Calculations on the (112̄0) facet of trigonal Ga₂Au₂ScY [P3̄m1] (8.8 Å slab) with r2SCAN+SOC yield a computed E_gap of 0.0 eV. Calculations on the (010) facet of monoclinic PtLa₆Se₅ [C2/m] (6.4 Å slab) with HSE06 yield a computed E_gap of 0.3 eV.